Relaxed structures from a DFT study of interstitial Cu at the Cd core of the 30° Shockley partial in CdTe (F-43m)

They can include metastable forms and reference structures, such as a clean host or a free molecule. Learned potentials proposed many of the starting structures, and made any amorphous part.

The defect in the dipole's cell (Cd288CuTe288, charge +1), relaxed in r2SCAN:
577
Lattice="24.8616 -22.7179 1.0841 23.4425 22.7179 -1.3517 0 0 18.5481" pbc="T T T"
Cd 33.182 11.873 -0.665
Te 30.523 10.885 -0.551
Cd 17.086 11.742 -0.555
Te 27.889 7.086 -0.457
Cd 22.489 7.99 -0.452
Cd 30.542 8.062 -0.529
Te 22.483 10.839 -0.491
Cd 25.16 11.794 -0.49
Te 17.133 14.626 -0.537
Te 25.18 14.635 -0.463
Cd 19.842 15.522 -0.473
Cd 27.861 15.609 -0.506
Cd 27.954 4.256 -0.36
Te 19.9 18.386 -0.351
Te 27.901 18.442 -0.42
Cd 22.609 19.366 -0.371
Te 30.877 -0.511 -0.133
Cd 17.446 0.372 -0.058
Cd 25.515 0.467 -0.14
Cd 33.481 0.515 -0.131
Te 20.356 -4.249 0.125
Cd 31.091 -3.35 0.108
Cd 23.013 -3.31 0.058
Te 36.607 -4.211 0.203
Te 17.767 -8.032 0.345
Cd 36.592 -7.103 0.334
Cd 15.045 -3.244 0.342
Cd 12.42 -7.073 0.615
Cd 39.291 -3.375 0.628
Te 9.742 -8.034 0.732
Te 12.401 -4.279 0.69
Cd 7.144 -3.282 0.849
Te 47.575 -0.504 0.845
Te 7.232 -0.45 0.963
Te 39.559 -0.485 0.961
Cd 44.955 0.469 1.034
Cd 4.601 0.501 1.088
Te 4.871 3.332 1.327
Cd 7.598 4.251 1.337
Cd 39.931 4.429 1.387
Te 7.653 7.105 1.441
Te 39.928 7.218 1.422
Cd 37.191 0.799 1.603
Te 13.118 3.178 1.616
Te 37.241 3.542 1.647
Cd 10.372 7.971 1.553
Cd 34.537 8.134 1.628
Te 34.536 10.94 1.644
Cd 13.065 11.767 1.641
Te 15.761 7.034 1.73
Cd 15.776 4.163 1.782
Te 31.903 7.115 1.785
Cd 18.44 7.966 1.816
Te 18.445 10.831 1.768
Te 26.509 10.862 1.827
Cd 21.131 11.758 1.826
Cd 29.178 11.831 1.772
Te 29.187 14.659 1.806
Te 21.265 3.3 1.932
Cd 31.934 4.297 1.865
Te 23.861 7.075 1.873
Cd 26.528 8.026 1.86
Te 21.165 14.612 1.851
Cd 23.851 15.572 1.859
Te 23.903 18.417 1.945
Cd 26.594 19.398 1.907
Cd 13.594 0.304 1.984
Te 29.313 3.292 1.964
Cd 23.929 4.235 1.967
Te 26.874 -0.492 2.187
Te 34.855 -0.506 2.207
Cd 21.507 0.472 2.171
Cd 29.517 0.468 2.17
Te 18.871 -0.486 2.256
Cd 24.412 -18.441 2.449
Te 24.38 -4.255 2.381
Te 32.489 -4.27 2.439
Cd 27.045 -3.325 2.372
Te 21.712 -19.424 2.522
Te 24.472 -15.608 2.53
Cd 27.164 -14.657 2.502
Te 27.177 -11.816 2.523
Cd 29.864 -10.889 2.539
Te 21.784 -8.022 2.542
Te 29.85 -8.038 2.492
Cd 24.455 -7.087 2.483
Cd 32.535 -7.134 2.548
Cd 35.171 -3.375 2.494
Cd 19.007 -3.308 2.451
Cd 19.183 -14.599 2.632
Te 35.242 -11.873 2.62
Cd 21.828 -10.846 2.57
Te 16.371 -4.285 2.626
Te 19.15 -11.788 2.668
Te 37.937 -8.066 2.656
Cd 16.423 -7.092 2.672
Cd 13.773 -10.844 2.851
Te 13.756 -8.038 2.916
Cd 40.621 -7.163 2.858
Te 40.681 -4.288 2.916
Cd 43.391 -3.379 3.036
Cd 11.127 -3.279 3.036
Cd 8.418 -7.077 3.059
Te 8.443 -4.26 3.148
Te 11.189 -0.476 3.332
Te 43.551 -0.53 3.265
Cd 8.581 0.533 3.263
Cd 40.951 0.538 3.302
Te 3.259 -0.478 3.396
Cd 0.618 0.479 3.45
Te 41.186 3.332 3.649
Te 8.948 3.342 3.663
Cd 38.584 8.142 3.759
Cd 11.72 4.171 3.865
Te 11.7 7.041 3.895
Te 35.901 7.228 3.945
Cd 35.839 4.44 3.987
Cd 14.397 7.941 4.047
Te 14.406 10.822 3.971
Cd 33.184 11.875 3.972
Te 17.211 3.28 4.144
Te 19.818 7.066 4.147
Cd 30.544 8.062 4.107
Te 22.485 10.843 4.147
Te 30.525 10.885 4.085
Cd 17.088 11.752 4.082
Cd 25.162 11.797 4.147
Te 17.123 14.621 4.077
Cd 27.861 15.61 4.131
Te 33.28 3.323 4.197
Cd 19.879 4.216 4.241
Te 27.89 7.086 4.178
Cd 22.494 7.997 4.188
Te 25.181 14.637 4.173
Cd 19.817 15.544 4.164
Te 19.881 18.399 4.247
Te 27.902 18.443 4.214
Te 25.305 3.296 4.296
Cd 27.954 4.255 4.274
Cd 22.581 19.37 4.267
Te 14.904 -0.506 4.493
Te 22.871 -0.481 4.499
Te 30.866 -0.51 4.507
Cd 25.518 0.468 4.494
Cd 33.467 0.521 4.513
Cd 17.524 0.469 4.579
Cd 28.414 -18.443 4.735
Te 28.417 -4.265 4.7
Cd 23.02 -3.31 4.695
Cd 31.09 -3.349 4.742
Te 25.711 -19.408 4.759
Te 28.49 -15.601 4.817
Cd 31.192 -14.677 4.848
Cd 25.836 -10.871 4.841
Te 25.806 -8.033 4.804
Cd 28.483 -7.109 4.804
Te 20.368 -4.258 4.768
Te 36.612 -4.219 4.837
Cd 20.435 -18.419 4.853
Te 20.475 -15.6 4.938
Cd 23.16 -14.641 4.855
Te 23.155 -11.811 4.884
Te 31.211 -11.823 4.86
Cd 33.911 -10.929 4.94
Te 33.909 -8.055 4.874
Cd 20.434 -7.08 4.865
Cd 15.029 -3.282 4.944
Cd 17.806 -10.849 4.998
Te 17.772 -8.037 4.986
Cd 36.586 -7.109 4.96
Te 15.123 -11.772 5.162
Cd 39.312 -3.39 5.247
Cd 12.423 -7.083 5.252
Te 12.397 -4.28 5.35
Te 9.742 -8.031 5.37
Cd 7.146 -3.288 5.478
Te 47.578 -0.503 5.493
Te 7.247 -0.454 5.586
Te 39.572 -0.512 5.587
Cd 44.943 0.474 5.579
Cd 4.612 0.5 5.721
Cd 12.498 0.299 5.832
Te 4.881 3.331 5.963
Cd 7.613 4.245 5.995
Cd 39.945 4.391 5.984
Te 7.659 7.1 6.086
Te 39.93 7.187 6.054
Cd 37.21 0.77 6.21
Te 13.035 3.166 6.183
Cd 10.381 7.951 6.235
Te 37.247 3.521 6.28
Cd 34.532 8.143 6.274
Te 34.534 10.948 6.285
Cd 13.06 11.778 6.275
Cd 15.745 4.066 6.44
Te 15.739 6.967 6.372
Te 31.9 7.119 6.425
Te 18.436 10.807 6.4
Cd 29.179 11.828 6.409
Te 29.185 14.655 6.442
Cd 31.926 4.301 6.508
Te 23.867 7.074 6.509
Cd 18.408 7.939 6.455
Cd 26.533 8.025 6.497
Te 26.51 10.86 6.463
Cd 21.118 11.752 6.461
Te 21.157 14.608 6.476
Cd 23.842 15.571 6.492
Cd 26.591 19.396 6.542
Te 21.274 3.298 6.575
Te 29.307 3.292 6.603
Cd 23.937 4.235 6.606
Te 23.899 18.415 6.574
Te 26.866 -0.492 6.827
Te 34.857 -0.503 6.837
Cd 21.519 0.468 6.806
Cd 29.508 0.468 6.811
Te 18.883 -0.478 6.889
Te 24.378 -4.256 7.021
Cd 27.043 -3.326 7.008
Cd 24.405 -18.44 7.082
Cd 27.162 -14.656 7.137
Te 29.847 -8.038 7.128
Cd 24.453 -7.089 7.121
Te 32.487 -4.269 7.072
Cd 35.17 -3.372 7.114
Cd 18.992 -3.305 7.071
Te 21.714 -19.42 7.157
Te 24.472 -15.607 7.165
Te 27.175 -11.815 7.159
Cd 21.826 -10.85 7.208
Cd 29.862 -10.888 7.173
Te 21.783 -8.026 7.184
Cd 32.53 -7.132 7.178
Cd 19.178 -14.609 7.267
Te 35.244 -11.887 7.268
Te 19.149 -11.796 7.308
Te 37.941 -8.061 7.287
Cd 16.423 -7.075 7.303
Te 16.358 -4.272 7.259
Cd 13.772 -10.837 7.494
Cd 40.636 -7.169 7.476
Te 13.759 -8.032 7.557
Te 40.697 -4.297 7.55
Cd 43.411 -3.376 7.648
Cd 8.414 -7.08 7.7
Cd 11.088 -3.218 7.666
Te 8.429 -4.265 7.787
Te 43.58 -0.525 7.871
Cd 8.644 0.424 7.902
Cd 40.973 0.517 7.905
Te 3.271 -0.48 8.028
Cd 0.629 0.48 8.081
Te 11.233 -0.487 8.159
Te 8.93 3.279 8.311
Te 41.186 3.316 8.275
Cd 38.589 8.129 8.386
Cd 11.704 4.026 8.523
Te 11.708 6.945 8.547
Cd 35.846 4.431 8.609
Te 35.904 7.221 8.58
Te 14.401 10.809 8.6
Cd 33.182 11.872 8.616
Cd 14.378 7.928 8.668
Cd 30.543 8.062 8.749
Te 30.523 10.885 8.725
Cd 17.085 11.737 8.71
Te 17.127 14.606 8.704
Te 17.199 3.229 8.79
Te 33.282 3.324 8.832
Te 19.813 7.053 8.778
Te 27.89 7.085 8.819
Cd 22.489 7.989 8.82
Te 22.484 10.836 8.777
Cd 25.16 11.794 8.781
Te 25.181 14.635 8.804
Cd 19.818 15.54 8.79
Cd 27.86 15.609 8.766
Te 27.902 18.442 8.849
Te 25.306 3.295 8.938
Cd 19.851 4.2 8.869
Cd 27.955 4.254 8.917
Te 19.885 18.396 8.874
Cd 22.585 19.369 8.895
Te 14.861 -0.554 8.958
Te 22.868 -0.48 9.143
Te 30.866 -0.512 9.143
Cd 25.517 0.466 9.138
Cd 33.466 0.522 9.138
Cd 17.445 0.372 9.217
Te 28.414 -4.268 9.336
Cd 23.012 -3.311 9.332
Te 25.712 -19.406 9.392
Cd 28.414 -18.445 9.366
Te 25.806 -8.036 9.442
Cd 28.482 -7.112 9.441
Te 20.356 -4.25 9.4
Cd 31.085 -3.351 9.373
Cd 20.431 -18.428 9.483
Te 28.486 -15.601 9.452
Cd 31.184 -14.671 9.48
Cd 23.158 -14.645 9.49
Te 23.155 -11.816 9.521
Te 31.209 -11.818 9.495
Cd 25.835 -10.873 9.479
Te 33.907 -8.044 9.507
Cd 20.429 -7.072 9.502
Te 36.613 -4.216 9.464
Te 20.474 -15.606 9.573
Cd 33.905 -10.913 9.567
Cd 17.803 -10.846 9.632
Te 17.767 -8.033 9.619
Cd 36.588 -7.106 9.584
Cd 15.044 -3.243 9.617
Te 15.125 -11.782 9.796
Cd 12.419 -7.071 9.891
Cd 39.315 -3.388 9.856
Te 9.742 -8.034 10.009
Te 12.4 -4.278 9.965
Cd 7.144 -3.282 10.121
Te 47.592 -0.504 10.128
Te 7.232 -0.45 10.239
Te 39.581 -0.513 10.218
Cd 44.958 0.474 10.173
Cd 4.6 0.499 10.362
Te 4.872 3.331 10.601
Cd 7.597 4.25 10.611
Cd 39.949 4.384 10.601
Te 7.653 7.104 10.714
Te 39.931 7.18 10.688
Cd 37.213 0.764 10.828
Cd 10.372 7.969 10.825
Te 13.117 3.178 10.89
Te 37.252 3.514 10.909
Cd 34.541 8.129 10.916
Te 34.536 10.936 10.924
Cd 13.065 11.765 10.907
Te 15.761 7.034 11.007
Te 18.447 10.825 11.036
Cd 29.176 11.832 11.047
Cd 15.776 4.163 11.057
Cd 31.933 4.298 11.146
Te 23.861 7.075 11.147
Te 31.904 7.116 11.064
Cd 18.441 7.962 11.089
Cd 26.527 8.026 11.134
Te 26.507 10.862 11.1
Cd 21.132 11.754 11.093
Te 21.171 14.607 11.099
Te 29.185 14.66 11.079
Cd 23.855 15.572 11.126
Te 21.265 3.3 11.208
Te 29.313 3.291 11.243
Cd 23.929 4.235 11.242
Te 23.908 18.417 11.203
Cd 26.598 19.4 11.176
Cd 13.593 0.304 11.259
Cd 21.506 0.472 11.446
Te 18.871 -0.486 11.53
Te 26.877 -0.492 11.466
Te 34.857 -0.501 11.466
Cd 29.522 0.466 11.454
Cd 27.044 -3.325 11.645
Cd 24.408 -18.441 11.715
Te 24.379 -4.256 11.655
Te 32.475 -4.275 11.707
Cd 35.149 -3.368 11.721
Cd 19.007 -3.308 11.725
Te 21.717 -19.422 11.791
Te 24.473 -15.608 11.802
Cd 27.164 -14.658 11.774
Te 27.175 -11.816 11.797
Cd 21.824 -10.851 11.842
Cd 29.862 -10.891 11.812
Te 21.783 -8.026 11.816
Te 29.846 -8.041 11.767
Cd 24.453 -7.089 11.757
Cd 32.53 -7.139 11.818
Cd 19.176 -14.609 11.896
Te 35.242 -11.876 11.892
Te 19.148 -11.797 11.942
Te 37.937 -8.069 11.917
Cd 16.422 -7.092 11.946
Te 16.371 -4.284 11.9
Cd 13.772 -10.843 12.124
Cd 40.629 -7.185 12.087
Te 13.756 -8.037 12.191
Te 40.705 -4.312 12.16
Cd 8.416 -7.075 12.334
Cd 43.416 -3.382 12.267
Cd 11.126 -3.277 12.311
Te 8.442 -4.258 12.422
Te 43.599 -0.534 12.479
Cd 8.58 0.533 12.538
Cd 41.005 0.518 12.508
Te 11.188 -0.474 12.607
Te 3.264 -0.477 12.675
Cd 0.622 0.48 12.725
Te 8.949 3.344 12.937
Te 41.188 3.312 12.903
Cd 38.586 8.133 13.012
Cd 11.72 4.174 13.139
Cd 35.858 4.403 13.247
Te 11.701 7.045 13.169
Te 35.911 7.197 13.222
Te 14.407 10.831 13.245
Cd 33.182 11.876 13.248
Cd 14.397 7.946 13.321
Cd 17.095 11.739 13.349
Te 17.148 14.619 13.319
Te 17.211 3.281 13.419
Te 19.817 7.068 13.424
Cd 30.541 8.063 13.383
Te 22.484 10.844 13.419
Te 30.523 10.886 13.36
Cd 25.162 11.796 13.421
Te 25.181 14.637 13.443
Cd 19.855 15.517 13.425
Cd 27.861 15.612 13.405
Te 33.288 3.319 13.474
Cd 19.879 4.218 13.516
Te 27.888 7.086 13.454
Cd 22.494 7.997 13.462
Te 19.916 18.378 13.478
Te 27.902 18.444 13.487
Cd 22.618 19.372 13.531
Te 25.305 3.296 13.571
Cd 27.953 4.256 13.55
Te 14.903 -0.505 13.768
Te 22.872 -0.481 13.773
Te 30.888 -0.507 13.788
Cd 25.518 0.468 13.77
Cd 33.495 0.519 13.784
Cd 17.523 0.469 13.853
Te 25.713 -19.406 14.029
Cd 28.416 -18.444 14.008
Te 20.368 -4.259 14.042
Te 28.417 -4.265 13.975
Cd 23.021 -3.31 13.97
Cd 31.089 -3.347 14.013
Cd 20.433 -18.422 14.11
Te 28.49 -15.601 14.091
Cd 31.193 -14.679 14.122
Cd 23.159 -14.642 14.124
Te 31.21 -11.824 14.134
Cd 25.835 -10.871 14.115
Te 33.904 -8.061 14.147
Te 25.806 -8.033 14.079
Cd 20.434 -7.081 14.138
Cd 28.482 -7.108 14.078
Te 36.553 -4.231 14.095
Te 20.473 -15.603 14.207
Te 23.154 -11.812 14.157
Cd 33.91 -10.935 14.211
Cd 36.58 -7.121 14.209
Cd 15.028 -3.282 14.218
Cd 17.805 -10.853 14.269
Te 17.772 -8.041 14.259
Te 15.123 -11.781 14.43
Cd 39.249 -3.467 14.416
Cd 12.422 -7.082 14.526
Te 9.74 -8.03 14.645
Te 12.396 -4.279 14.624
Cd 7.146 -3.286 14.752
Te 47.575 -0.501 14.773
Cd 44.945 0.489 14.769
Te 39.687 -0.572 14.876
Te 7.248 -0.453 14.863
Cd 4.615 0.502 14.999
Cd 12.498 0.3 15.106
Te 4.883 3.333 15.238
Cd 39.928 4.406 15.196
Cd 7.615 4.248 15.269
Te 39.93 7.196 15.319
Te 7.662 7.104 15.36
Te 13.035 3.169 15.458
Cd 10.385 7.957 15.509
Cd 34.535 8.136 15.538
Cd 13.064 11.79 15.55
Cd 37.303 0.712 15.601
Te 37.269 3.468 15.552
Te 15.739 6.971 15.646
Te 34.536 10.941 15.555
Cd 15.745 4.069 15.714
Te 31.901 7.116 15.698
Cd 18.408 7.942 15.731
Te 18.434 10.814 15.68
Te 26.508 10.862 15.738
Cd 21.122 11.744 15.737
Cd 29.177 11.83 15.684
Te 29.183 14.657 15.717
Te 21.273 3.299 15.849
Cd 31.93 4.299 15.782
Te 23.865 7.076 15.784
Cd 26.531 8.026 15.771
Te 21.166 14.603 15.754
Cd 23.854 15.567 15.768
Te 23.905 18.413 15.85
Cd 26.599 19.397 15.817
Te 29.31 3.292 15.877
Cd 23.935 4.237 15.88
Te 26.873 -0.491 16.101
Te 34.895 -0.508 16.117
Cd 21.517 0.469 16.079
Cd 29.516 0.468 16.084
Te 18.882 -0.479 16.162
Cd 24.413 -18.437 16.349
Te 24.381 -4.255 16.296
Te 32.482 -4.271 16.348
Cd 18.992 -3.306 16.344
Cd 27.046 -3.325 16.284
Te 21.715 -19.418 16.424
Te 24.472 -15.605 16.437
Cd 27.163 -14.655 16.409
Te 27.176 -11.814 16.433
Cd 29.862 -10.888 16.447
Te 29.848 -8.038 16.402
Cd 24.454 -7.088 16.395
Cd 35.16 -3.375 16.405
Cd 19.182 -14.607 16.533
Te 35.25 -11.878 16.542
Cd 21.826 -10.849 16.48
Te 21.783 -8.025 16.458
Cd 32.531 -7.134 16.453
Te 16.358 -4.274 16.532
Cu 41.432 -1.804 16.474
Te 19.149 -11.796 16.581
Te 37.943 -8.032 16.562
Cd 16.423 -7.076 16.575
Cd 40.673 -7.317 16.74
Cd 13.773 -10.84 16.761
Te 13.759 -8.035 16.828
Te 40.658 -4.256 16.808
Cd 43.547 -3.5 16.925
Cd 11.087 -3.217 16.941
Cd 8.412 -7.078 16.974
Te 8.428 -4.263 17.061
Te 43.595 -0.53 17.123
Cd 8.648 0.427 17.177
Te 3.265 -0.477 17.305
Te 11.235 -0.486 17.435
Cd 0.629 0.495 17.353
Cd 41.001 0.723 17.359
Te 8.931 3.281 17.586
Te 41.187 3.458 17.555
Cd 38.585 8.133 17.653
Cd 11.705 4.03 17.798
Te 11.71 6.95 17.821
Te 35.905 7.212 17.845
Cd 35.855 4.423 17.868
Cd 14.379 7.935 17.942
Te 14.401 10.82 17.875
Te 17.199 3.229 18.063
Te 33.292 3.317 18.103
Cd 19.851 4.202 18.144
Te 19.813 7.056 18.053
Te 14.863 -0.555 18.232
Te 25.306 3.296 18.21
Te 22.868 -0.48 18.415
Cd 28.418 -18.441 18.641
Te 28.419 -4.265 18.613
Te 25.711 -19.397 18.666
Te 28.487 -15.598 18.726
Te 25.809 -8.031 18.716
Cd 28.486 -7.109 18.716
Cd 20.479 -18.398 18.755
Te 20.483 -15.584 18.849
Cd 31.186 -14.669 18.755
Cd 23.171 -14.633 18.764
Te 23.159 -11.806 18.795
Te 31.211 -11.815 18.769
Cd 25.841 -10.868 18.753
Cd 33.908 -10.91 18.844
Te 33.913 -8.04 18.782
Cd 20.429 -7.071 18.776
Cd 17.804 -10.845 18.905
Te 15.124 -11.78 19.067
